Calculated properties

1. MgZnC (R$\bar{3}$m), 2 + 2 superlattice: DFT (PBEsol) density 4.614 g/cm³, mean distance to the closest neighbouring atom 2.265 Å, unit-cell parameter a 3.714 Å, c lattice constant 18.38 Å, average nearest-neighbor distance around Mg (CN = 4) 2.282 Å, average nearest-neighbor distance around Zn (CN = 4) 2.282 Å
2. InGaP2 (P3m1), 2 + 2 superlattice: r2SCAN meta-GGA density 4.459 g/cm³, mean distance to the closest neighbouring atom 2.426 Å, unit-cell parameter a 4.001 Å, c lattice constant 13.24 Å, average nearest-neighbor distance around In (CN = 4) 2.513 Å, average nearest-neighbor distance around Ga (CN = 4) 2.413 Å
3. Sr2Pt4SnGeSi2 (P21/m), 2 + 2 superlattice: r2SCAN meta-GGA density 10.11 g/cm³, mean distance to the closest neighbouring atom 2.619 Å, unit-cell parameter a 8.903 Å, b-axis length 4.374 Å, c lattice constant 10.15 Å, β angle of the conventional unit cell 90.64 degrees
4. Sr$_2$MgZnN (P4/mmm): r2SCAN meta-GGA density 3.853 g/cm³, mean distance to the closest neighbouring atom 2.588 Å, unit-cell parameter a 5.364 Å, c lattice constant 4.178 Å, average nearest-neighbor distance around Sr (CN = 2) 2.682 Å
5. Nb$_4$Co$_6$SiGe (P$\bar{6}$m2), 2 + 2 superlattice: r2SCAN meta-GGA density 8.973 g/cm³, mean distance to the closest neighbouring atom 2.471 Å, unit-cell parameter a 4.836 Å, c lattice constant 15.10 Å, average nearest-neighbor distance around Si (CN = 6) 2.340 Å, average nearest-neighbor distance around Ge (CN = 6) 2.396 Å
6. CoAlGe (Pnma): r2SCAN meta-GGA density 6.187 g/cm³, mean distance to the closest neighbouring atom 2.369 Å, unit-cell parameter a 7.739 Å, b-axis length 3.937 Å, c lattice constant 5.587 Å, average nearest-neighbor distance around Al (CN = 10) 2.638 Å
7. NbMoSe4 (R3m), 1 + 1 superlattice: r2SCAN+D3(BJ) density 6.636 g/cm³, mean distance to the closest neighbouring atom 2.561 Å, unit-cell parameter a 3.383 Å, c lattice constant 38.23 Å, average nearest-neighbor distance around Mo (CN = 6) 2.542 Å, average nearest-neighbor distance around Nb (CN = 6) 2.580 Å
8. TaNbPd$_2$ (Pccm), 2 + 2 superlattice: r2SCAN meta-GGA density 12.27 g/cm³, mean distance to the closest neighbouring atom 2.694 Å, unit-cell parameter a 6.036 Å, b-axis length 9.356 Å, c lattice constant 4.665 Å, average nearest-neighbor distance around Ta (CN = 14) 2.976 Å
9. BaSrMg$_2$Co$_2$Ga$_4$ (P4/mmm), 1 + 1 superlattice: DFT (PBEsol) density 5.390 g/cm³, mean distance to the closest neighbouring atom 2.525 Å, unit-cell parameter a 4.628 Å, c lattice constant 9.643 Å, average nearest-neighbor distance around Ba (CN = 12) 3.333 Å, average nearest-neighbor distance around Sr (CN = 12) 3.304 Å
10. Cu$_2$C$_2$N$_2$SeS (Pc), 2 + 2 superlattice: HSE06 hybrid DFT density 3.142 g/cm³, mean distance to the closest neighbouring atom 1.496 Å, unit-cell parameter a 5.994 Å, b-axis length 8.010 Å, c lattice constant 6.919 Å, β angle of the conventional unit cell 112.5 degrees
11. AgIn3SbAsSe2 (Pm), 2 + 2 superlattice: r2SCAN meta-GGA density 5.592 g/cm³, mean distance to the closest neighbouring atom 2.664 Å, unit-cell parameter a 8.809 Å, b-axis length 4.393 Å, c lattice constant 12.38 Å, β angle of the conventional unit cell 90.05 degrees
12. CdSc2O (R-3m): r2SCAN meta-GGA density 5.458 g/cm³, mean distance to the closest neighbouring atom 2.441 Å, unit-cell parameter a 3.237 Å, c lattice constant 21.96 Å, average nearest-neighbor distance around Cd (CN = 12) 3.158 Å
13. Mo$_3$Rh (Pm$\bar{3}$n): r2SCAN meta-GGA density 10.67 g/cm³, mean distance to the closest neighbouring atom 2.550 Å, unit-cell parameter a 4.954 Å, average nearest-neighbor distance around Rh (CN = 12) 2.770 Å
14. Na$_2$TiAlTe$_4$ (P$\bar{3}$m1), 1 + 1 superlattice: r2SCAN meta-GGA density 4.875 g/cm³, mean distance to the closest neighbouring atom 2.919 Å, unit-cell parameter a 4.072 Å, c lattice constant 14.97 Å, average nearest-neighbor distance around Ti (CN = 6) 2.848 Å, average nearest-neighbor distance around Al (CN = 6) 2.816 Å
15. Y$_3$ZrIr$_2$Rh$_2$ (P4mm), 2 + 2 superlattice: r2SCAN meta-GGA density 10.11 g/cm³, mean distance to the closest neighbouring atom 2.888 Å, unit-cell parameter a 3.348 Å, c lattice constant 13.89 Å, average nearest-neighbor distance around Rh (CN = 8) 2.939 Å, average nearest-neighbor distance around Ir (CN = 8) 2.938 Å
16. Ti$_6$AlSn (P$\bar{3}$m1), 2 + 2 superlattice: r2SCAN meta-GGA density 5.215 g/cm³, mean distance to the closest neighbouring atom 2.853 Å, unit-cell parameter a 5.824 Å, c lattice constant 9.386 Å, average nearest-neighbor distance around Sn (CN = 12) 2.915 Å, average nearest-neighbor distance around Al (CN = 12) 2.879 Å
17. CuInSe$_2$ (P$\bar{4}$m2): r2SCAN meta-GGA density 5.680 g/cm³, mean distance to the closest neighbouring atom 2.473 Å, unit-cell parameter a 4.124 Å, c lattice constant 5.781 Å, average nearest-neighbor distance around Se (CN = 4) 2.522 Å; vs experiment: CuInSe2 (chalcopyrite, I-42d): density 5.77 g/cm³
18. In$_2$Ga$_2$AsPSb$_2$ (P2), 1 + 1 superlattice: r2SCAN meta-GGA density 5.343 g/cm³, mean distance to the closest neighbouring atom 2.543 Å, unit-cell parameter a 6.040 Å, b-axis length 6.099 Å, c lattice constant 6.062 Å, β angle of the conventional unit cell 90.21 degrees
19. W$_3$Ge (Pm$\bar{3}$n): r2SCAN meta-GGA density 16.89 g/cm³, mean distance to the closest neighbouring atom 2.558 Å, unit-cell parameter a 4.969 Å, average nearest-neighbor distance around W (CN = 14) 2.887 Å
20. Hf$_3$Zr$_3$PtPd (R$\bar{3}$), 2 + 2 superlattice: r2SCAN meta-GGA density 11.53 g/cm³, mean distance to the closest neighbouring atom 2.749 Å, unit-cell parameter a 7.684 Å, c lattice constant 18.77 Å, average nearest-neighbor distance around Zr (CN = 14) 3.172 Å, average nearest-neighbor distance around Hf (CN = 14) 3.139 Å
21. Cs$_2$Cd$_2$SbBi (P4mm): r2SCAN meta-GGA density 5.951 g/cm³, mean distance to the closest neighbouring atom 3.290 Å, unit-cell parameter a 5.033 Å, c lattice constant 9.049 Å, average nearest-neighbor distance around Cs (CN = 9) 3.953 Å
22. Cr3Mo3Si2 (R32), 1 + 1 superlattice: r2SCAN meta-GGA density 7.981 g/cm³, mean distance to the closest neighbouring atom 2.408 Å, unit-cell parameter a 6.653 Å, c lattice constant 8.143 Å, average nearest-neighbor distance around Cr (CN = 14) 2.729 Å, average nearest-neighbor distance around Mo (CN = 14) 2.738 Å
23. W$_2$CoIr (Pmma), 1 + 1 superlattice: r2SCAN meta-GGA density 18.34 g/cm³, mean distance to the closest neighbouring atom 2.643 Å, unit-cell parameter a 4.405 Å, b-axis length 5.386 Å, c lattice constant 4.723 Å, average nearest-neighbor distance around Ir (CN = 12) 2.720 Å
24. Ca4Mg3Cd (Im-3m): r2SCAN meta-GGA density 2.367 g/cm³, mean distance to the closest neighbouring atom 3.402 Å, unit-cell parameter a 7.856 Å, average nearest-neighbor distance around Ca (CN = 8) 3.402 Å
25. Sn$_2$SeS (Pm), 3 + 3 superlattice: r2SCAN+rVV10 density 5.641 g/cm³, mean distance to the closest neighbouring atom 2.684 Å, unit-cell parameter a 4.356 Å, b-axis length 12.26 Å, c lattice constant 6.075 Å, β angle of the conventional unit cell 108.5 degrees
26. Cu3Ni3C2 (R32), 1 + 1 superlattice: r2SCAN meta-GGA density 7.926 g/cm³, mean distance to the closest neighbouring atom 1.890 Å, unit-cell parameter a 4.664 Å, c lattice constant 13.04 Å, average nearest-neighbor distance around Ni (CN = 2) 1.840 Å, average nearest-neighbor distance around Cu (CN = 2) 1.973 Å
27. Be$_4$IrAl (F$\bar{4}$3m): HSE06 hybrid DFT density 7.549 g/cm³, mean distance to the closest neighbouring atom 2.272 Å, unit-cell parameter a 6.078 Å, average nearest-neighbor distance around Ir (CN = 16) 2.548 Å
28. AuGaS$_2$ (I$\bar{4}$2d): DFT (PBEsol) density 6.493 g/cm³, mean distance to the closest neighbouring atom 2.359 Å, unit-cell parameter a 5.614 Å, c lattice constant 10.73 Å, average nearest-neighbor distance around Au (CN = 4) 2.478 Å
29. TaTiCo6 (I4mm), 1 + 1 superlattice: DFT (PBEsol) density 10.51 g/cm³, mean distance to the closest neighbouring atom 2.510 Å, unit-cell parameter a 3.583 Å, c lattice constant 14.34 Å, average nearest-neighbor distance around Ta (CN = 12) 2.548 Å, average nearest-neighbor distance around Ti (CN = 12) 2.520 Å
30. SnSb (Pmma), 3 + 3 superlattice: r2SCAN meta-GGA density 7.036 g/cm³, mean distance to the closest neighbouring atom 3.088 Å, average nearest-neighbor distance around Sn (CN = 6) 3.114 Å, average nearest-neighbor distance around Sb (CN = 6) 3.126 Å; vs experiment: SnSb (B1, Fm-3m): density 6.94 g/cm³
31. Mg$_2$TiGeO$_6$ (C2/m), 1 + 1 superlattice: HSE06 hybrid DFT density 4.701 g/cm³, mean distance to the closest neighbouring atom 1.937 Å, unit-cell parameter a 9.354 Å, b-axis length 2.835 Å, c lattice constant 7.071 Å, β angle of the conventional unit cell 93.04 degrees
32. Sc$_4$Zn$_2$SeS (Amm2), 1 + 1 superlattice: r2SCAN meta-GGA density 4.544 g/cm³, mean distance to the closest neighbouring atom 2.613 Å, unit-cell parameter a 3.872 Å, b-axis length 3.775 Å, c lattice constant 21.08 Å, average nearest-neighbor distance around S (CN = 6) 2.677 Å